Compound & Space group & Case & Method & Remark & Result \\
\hline
Ba₂Al & I4/mmm & - & PBEsol & - & direction-averaged ρλ 22.95 10⁻¹⁶ Ω m²; bulk resistivity × MFP, basal plane 18.21 10⁻¹⁶ Ω m²; c-axis resistivity–mean free path product 47.79 10⁻¹⁶ Ω m²; νH 0.192; longitudinal sound velocity vl (polycrystalline) 2.736 km/s; polycrystalline shear wave velocity 1.690 km/s \\
NbPt & P4/mmm & - & PBEsol & - & direction-averaged ρλ 8.155 10⁻¹⁶ Ω m²; bulk resistivity × MFP, basal plane 7.864 10⁻¹⁶ Ω m²; c-axis resistivity–mean free path product 8.806 10⁻¹⁶ Ω m²; νH 0.286; longitudinal sound velocity vl (polycrystalline) 5.326 km/s; polycrystalline shear wave velocity 2.915 km/s \\
Ti₂TaSb & P4/mmm & - & PBEsol & - & direction-averaged ρλ 13.28 10⁻¹⁶ Ω m²; bulk resistivity × MFP, basal plane 14.26 10⁻¹⁶ Ω m²; c-axis resistivity–mean free path product 11.66 10⁻¹⁶ Ω m²; νH 0.271; longitudinal sound velocity vl (polycrystalline) 5.209 km/s; polycrystalline shear wave velocity 2.922 km/s \\
RhCu₂Al & P4/mmm & - & PBEsol & - & direction-averaged ρλ 13.06 10⁻¹⁶ Ω m²; bulk resistivity × MFP, basal plane 10.41 10⁻¹⁶ Ω m²; c-axis resistivity–mean free path product 26.59 10⁻¹⁶ Ω m²; νH 0.304; longitudinal sound velocity vl (polycrystalline) 5.875 km/s; polycrystalline shear wave velocity 3.115 km/s \\
La₂OCl & R3̄m & - & PBEsol & - & direction-averaged ρλ 10.86 10⁻¹⁶ Ω m²; bulk resistivity × MFP, basal plane 10.70 10⁻¹⁶ Ω m²; c-axis resistivity–mean free path product 11.20 10⁻¹⁶ Ω m²; νH 0.290; longitudinal sound velocity vl (polycrystalline) 4.563 km/s; polycrystalline shear wave velocity 2.482 km/s \\
ZrTiZnIn & P4mm & - & PBEsol & - & direction-averaged ρλ 14.38 10⁻¹⁶ Ω m²; bulk resistivity × MFP, basal plane 10.85 10⁻¹⁶ Ω m²; c-axis resistivity–mean free path product 40.95 10⁻¹⁶ Ω m²; νH 0.299; longitudinal sound velocity vl (polycrystalline) 4.919 km/s; polycrystalline shear wave velocity 2.632 km/s \\
ZrPdAg₂ & I4/mmm & - & PBEsol & - & direction-averaged ρλ 14.37 10⁻¹⁶ Ω m²; bulk resistivity × MFP, basal plane 11.16 10⁻¹⁶ Ω m²; c-axis resistivity–mean free path product 33.85 10⁻¹⁶ Ω m²; νH 0.387; longitudinal sound velocity vl (polycrystalline) 4.416 km/s; polycrystalline shear wave velocity 1.897 km/s \\
BaCuGa₂ & R3̄m & - & PBEsol & - & direction-averaged ρλ 12.08 10⁻¹⁶ Ω m²; bulk resistivity × MFP, basal plane 10.62 10⁻¹⁶ Ω m²; c-axis resistivity–mean free path product 16.66 10⁻¹⁶ Ω m²; νH 0.274; longitudinal sound velocity vl (polycrystalline) 3.818 km/s; polycrystalline shear wave velocity 2.129 km/s \\
IrAlCu₂ & P4mm & - & PBEsol & - & direction-averaged ρλ 13.19 10⁻¹⁶ Ω m²; bulk resistivity × MFP, basal plane 10.57 10⁻¹⁶ Ω m²; c-axis resistivity–mean free path product 26.04 10⁻¹⁶ Ω m²; νH 0.331 \\
BaPdInAl & R3m & - & PBEsol & - & direction-averaged ρλ 14.39 10⁻¹⁶ Ω m²; bulk resistivity × MFP, basal plane 11.83 10⁻¹⁶ Ω m²; νH 0.305; longitudinal sound velocity vl (polycrystalline) 3.663 km/s; polycrystalline shear wave velocity 1.938 km/s; Debye temperature ΘD from the average sound velocity 217.0 K \\
ZrIrRhIn & I4̄m2 & - & PBEsol & - & direction-averaged ρλ 16.21 10⁻¹⁶ Ω m²; bulk resistivity × MFP, basal plane 89.38 10⁻¹⁶ Ω m²; c-axis resistivity–mean free path product 6.146 10⁻¹⁶ Ω m²; νH 0.311; longitudinal sound velocity vl (polycrystalline) 5.045 km/s; polycrystalline shear wave velocity 2.641 km/s \\
Y2PtCu & P4/mmm & - & PBEsol & - & direction-averaged ρλ 9.525 10⁻¹⁶ Ω m²; bulk resistivity × MFP, basal plane 9.956 10⁻¹⁶ Ω m²; c-axis resistivity–mean free path product 8.766 10⁻¹⁶ Ω m²; νH 0.329; longitudinal sound velocity vl (polycrystalline) 4.138 km/s; polycrystalline shear wave velocity 2.088 km/s \\
Rh₂PdSb & I4/mmm & - & PBEsol & - & direction-averaged ρλ 9.057 10⁻¹⁶ Ω m²; bulk resistivity × MFP, basal plane 10.26 10⁻¹⁶ Ω m²; c-axis resistivity–mean free path product 7.337 10⁻¹⁶ Ω m²; νH 0.377; longitudinal sound velocity vl (polycrystalline) 4.980 km/s; polycrystalline shear wave velocity 2.214 km/s \\
Y2CuTe & R3m & - & PBEsol & - & direction-averaged ρλ 18.14 10⁻¹⁶ Ω m²; bulk resistivity × MFP, basal plane 18.20 10⁻¹⁶ Ω m²; c-axis resistivity–mean free path product 18.04 10⁻¹⁶ Ω m²; νH 0.327; longitudinal sound velocity vl (polycrystalline) 4.082 km/s; polycrystalline shear wave velocity 2.069 km/s \\
RhCu2Ga & P4/mmm & - & PBEsol & - & direction-averaged ρλ 15.47 10⁻¹⁶ Ω m²; bulk resistivity × MFP, basal plane 12.54 10⁻¹⁶ Ω m²; c-axis resistivity–mean free path product 28.99 10⁻¹⁶ Ω m²; νH 0.316; longitudinal sound velocity vl (polycrystalline) 5.423 km/s; polycrystalline shear wave velocity 2.811 km/s \\
HfIrAu₂ & P4/mmm & - & PBEsol & - & direction-averaged ρλ 13.23 10⁻¹⁶ Ω m²; bulk resistivity × MFP, basal plane 10.41 10⁻¹⁶ Ω m²; c-axis resistivity–mean free path product 28.88 10⁻¹⁶ Ω m²; νH 0.364; longitudinal sound velocity vl (polycrystalline) 3.985 km/s; polycrystalline shear wave velocity 1.842 km/s \\
YLuH₄ & P4/mmm & (1,1) superlattice & PBEsol & - & direction-averaged ρλ 14.46 10⁻¹⁶ Ω m²; bulk resistivity × MFP, basal plane 14.34 10⁻¹⁶ Ω m²; c-axis resistivity–mean free path product 14.70 10⁻¹⁶ Ω m²; νH 0.244; longitudinal sound velocity vl (polycrystalline) 4.951 km/s; polycrystalline shear wave velocity 2.880 km/s \\
BaAu2Ni & R-3m & - & PBEsol & - & direction-averaged ρλ 13.69 10⁻¹⁶ Ω m²; bulk resistivity × MFP, basal plane 10.31 10⁻¹⁶ Ω m²; c-axis resistivity–mean free path product 39.78 10⁻¹⁶ Ω m²; νH 0.319; longitudinal sound velocity vl (polycrystalline) 3.087 km/s; polycrystalline shear wave velocity 1.593 km/s \\
MoSiC₂ & R3m & - & PBEsol & - & direction-averaged ρλ 18.85 10⁻¹⁶ Ω m²; bulk resistivity × MFP, basal plane 15.12 10⁻¹⁶ Ω m²; c-axis resistivity–mean free path product 37.23 10⁻¹⁶ Ω m²; νH 0.308; longitudinal sound velocity vl (polycrystalline) 8.138 km/s; polycrystalline shear wave velocity 4.283 km/s \\
VTaNb & P3m1 & - & PBEsol & - & direction-averaged ρλ 5.507 10⁻¹⁶ Ω m²; bulk resistivity × MFP, basal plane 5.768 10⁻¹⁶ Ω m²; c-axis resistivity–mean free path product 5.051 10⁻¹⁶ Ω m²; νH 0.388; longitudinal sound velocity vl (polycrystalline) 4.758 km/s; polycrystalline shear wave velocity 2.032 km/s \\
NiAs₂ & Pnnm & keeping the NiP₂ lattice & r²SCAN & doubtful: two programs disagree under PBEsol & direction-averaged ρλ 18.10 10⁻¹⁶ Ω m² \\
Ti₂ZnGa & P4/mmm & - & PBEsol & - & direction-averaged ρλ 10.08 10⁻¹⁶ Ω m²; bulk resistivity × MFP, basal plane 8.138 10⁻¹⁶ Ω m²; c-axis resistivity–mean free path product 19.24 10⁻¹⁶ Ω m²; νH 0.289; longitudinal sound velocity vl (polycrystalline) 5.694 km/s; polycrystalline shear wave velocity 3.100 km/s \\
VPd₂Cu & P4/mmm & - & PBEsol & - & direction-averaged ρλ 7.767 10⁻¹⁶ Ω m²; bulk resistivity × MFP, basal plane 6.830 10⁻¹⁶ Ω m²; c-axis resistivity–mean free path product 10.71 10⁻¹⁶ Ω m²; νH 0.325; longitudinal sound velocity vl (polycrystalline) 5.472 km/s; polycrystalline shear wave velocity 2.784 km/s \\
BaPdSi₂ & R3̄m & - & PBEsol & - & direction-averaged ρλ 19.05 10⁻¹⁶ Ω m²; bulk resistivity × MFP, basal plane 15.26 10⁻¹⁶ Ω m²; c-axis resistivity–mean free path product 37.91 10⁻¹⁶ Ω m²; νH 0.333; longitudinal sound velocity vl (polycrystalline) 4.543 km/s; polycrystalline shear wave velocity 2.272 km/s \\